Simulation summary

| formula | symmetry | case | experiment | functional | remark | specific surface energy [J/m2] |
|---|---|---|---|---|---|---|
| (110) Rb4HCl3 surface | P4/mmm, #123 | 16.1 Å thick film | - | PET-MAD-S 1.6 (machine-learned potential) | - | 0.13 |
| (010) NbWO4 surface | Cmmm, #65 | 10.5 Å thick film | - | DFT (LDA) | doubtful: it includes the strain energy of another functional's geometry | 1.60 |
| (11-20) Ca2N surface | R-3m, #166 | 7.1 Å thick film | - | DFT (PBEsol) | - | 0.84 |
| (11-20) AuCuSn2 surface | P-3m1, #164 | 6.3 Å thick film | - | SevenNet-l3i5 (machine-learned potential) | - | 0.58 |
| (100) SnSb surface | P4/mmm, #123 | 9.3 Å thick film | - | PET-OMat-S (machine-learned potential) | - | 0.26 |
| dhcp Al | P63/mmc | (10-10) surface, 4.9 Å film | Al (Fm-3m): mean surface energy = 0.98 J/m² (solid-vapor surface) | PBE+D3(BJ) | - | 1.17 |
| (110) sphalerite ZnTe surface | - | 17.2 Å thick film | surface energy = 0.56 J/m² ((110) face, fracture energy, fracture experiments) | DFT (r2SCAN) | doubtful: it includes the strain energy of another functional's geometry | 0.32 |
| TiGeSi | Fdd2 | (110) surface, 10.6 Å film | - | optB86b-vdW | doubtful: it includes the strain energy of another functional's geometry | 1.85 |
| Zn2SSe | R3m | (11-20) surface, 5.8 Å film | - | DFT (LDA) | doubtful: it includes the strain energy of another functional's geometry | 0.60 |
| (100) ordered Hf0.5Zr0.5N surface | Pmmn, #59 | 7.9 Å thick film | - | PET-OMAD-S (machine-learned potential) | - | 2.55 |
| (10-10) Hf2CN surface | P-3m1, #164 | 10.9 Å thick film | - | DFT (r2SCAN) | doubtful: it includes the strain energy of another functional's geometry | 2.72 |
| (001) face-centered cubic Ru surface | - | 5.6 Å thick film | - | DFT (PBEsol) | - | 3.51 |
| (100) RuNiSnSi surface | Pmn2_1, #31 | 5.5 Å thick film | - | PET-OMat-S (machine-learned potential) | - | 1.61 |
| (010) FeB4 surface | Pnnm, #58 | 10.5 Å thick film | - | DFT (LDA) | doubtful: it includes the strain energy of another functional's geometry | 4.09 |
| (10-10) ordered W0.5Mo0.5Si surface | P-3m1, #164 | 8.1 Å thick film | - | PW91 | doubtful: it includes the strain energy of another functional's geometry | 2.09 |
| Ni2InSb | Pmn21 | (100) surface, 7.7 Å film | - | DFT (r2SCAN) | doubtful: it includes the strain energy of another functional's geometry | 1.12 |
| CdSnTe3 | R3m | (11-20) surface, 6.6 Å film | - | DFT (PBE) | - | 0.20 |
| (111) face-centered cubic Pd surface | - | 11.4 Å thick film | Pd (fcc, Fm-3m): mean surface energy = 2.1 J/m² | PET-OMat-S (machine-learned potential) | - | 1.26 |
| IrSi2 | Fm-3m | (111) surface, 6.6 Å film | - | PET-OMat-S (machine-learned potential) | - | 0.95 |
| (100) orthorhombic ZnSiN2 surface | - | 7.9 Å thick film | - | PBE+D3(BJ) | doubtful: it includes the strain energy of another functional's geometry | 2.22 |
| InGaAlN3 | Cm | (010) surface, 9.8 Å film | - | DFT (PBEsol) | - | 1.74 |
| (100) TiVCo2Si2 surface | Pmn2_1, #31 | 5.4 Å thick film | - | PET-MAD-S 1.6 (machine-learned potential) | - | 2.91 |
| Ga2GeSiO7 | Cm | (010) surface, 12.4 Å film | - | DFT (PBEsol) | - | 1.03 |
| rhombohedral CsGeBr3 | R3m | (11-20) surface, 4.0 Å film | - | PBE+D3 | doubtful: it includes the strain energy of another functional's geometry | 0.20 |
| Ti2HfCN2 | P-3m1 | (10-10) surface, 10.7 Å film | - | SevenNet-l3i5 (machine-learned potential) | - | 2.51 |
| (11-20) NbVN2 surface | P3m1, #156 | 4.7 Å thick film | - | PET-MAD-S 1.6 (machine-learned potential) | - | 1.62 |
| (10-10) wurtzite AlAs surface | - | 10.5 Å thick film | - | DFT (LDA) | doubtful: it includes the strain energy of another functional's geometry | 0.78 |
| (11-20) Al3AsSb2 surface | P3m1, #156 | 4.2 Å thick film | - | DFT (PBEsol) | - | 0.54 |
| Mo2CoS4 | C2/m | (001) surface, 10.8 Å film | - | DFT (r2SCAN) | - | 2.09 |
| TiNbSi4 | Amm2 | (010) surface, 5.3 Å film | - | DFT (PBEsol) | - | 2.20 |
| WTiC2 | R-3m | (11-20) surface, 6.1 Å film | - | DFT (PBEsol) | - | 3.37 |
| (001) B1 SrTe surface | - | 13.4 Å thick film | - | SCAN | doubtful: it includes the strain energy of another functional's geometry | 0.34 |